Within DFT (PBE), TiVRe (Imma, orthorhombic) is found to have a volume per atom of 15.6 Å³/atom.
Within DFT (PBE), SnTiN2 (R-3m) (at 15 GPa) is found to have a volume per atom of 11.7 Å³/atom.
Ge2Sb2Se2Te3 (Cm, monoclinic) (+3% (001) biaxial strain) was studied in MACE-MPA-0 (machine-learned potential), where its volume per atom equals 32.4 Å³/atom.
Nb4CN3 (P3m1) (P3m1 order with 25% unlike pairs) was studied in PET-OMat-S (machine-learned potential), where its volume per atom equals 11.3 Å³/atom.